Formula & Symmetry & System & Theory & Average Fermi velocity [×10⁵ m/s] \\
\hline
Pd₅HgAs & P4/mmm & r2SCAN lattice parameters and atomic positions & LAK & 7.22 \\
LuIr₃B₂ & P6/mmm & r2SCAN lattice parameters and atomic positions & r²SCAN with spin–orbit coupling & 5.57 \\